Calculated properties

[r2SCAN meta-GGA] monoclinic bismuth copper sulfide Bi5Cu4S10 [C2/m, no. 12]: resistivity–mean free path product along the worst axis = 293 ×10⁻¹⁶ Ω m²